DFT results

Crystal & Space group & Theory & Result \\
\hline
AgMg2GaTe4 & I-42m & r2SCAN+rVV10 & formation energy per atom -0.65 eV per atom \\
CaHf$_{16}$N$_{16}$Sc$_7$ & Fmmm & r2SCAN meta-GGA & formation energy per atom -1.55 eV per atom \\
PSbTh$_2$ & R$\bar{3}$m & DFT (PBEsol) & magnetic moment 0.00 μ_B/atom \\
Gd$_2$Hg & P6$_3$/mmc & r2SCAN+rVV10 & maximum local magnetic moment 7.51 μB; net magnetization 0.00 T; spin polarization ratio at the Fermi energy (absolute value) 0.00 %; energy of the lowest non-ferromagnetic order relative to the ferromagnetic state -30.8 meV per magnetic atom \\